Computed values

## gas-phase dissociation SnMe(NMe2)3 → SnMe(NMe2)2 + NMe2
B2GP-PLYP-D3(BJ)//ωB97X-D3(BJ) results
remark: not checked against measurements
bond dissociation energy at 0 K: 2.55 eV

## gas-phase dissociation AlMe(OAc) → Al(OAc) + CH3
PBE0-D3(BJ)//ωB97X-D3(BJ) results
remark: not checked against measurements
bond dissociation energy at 0 K: 1.97 eV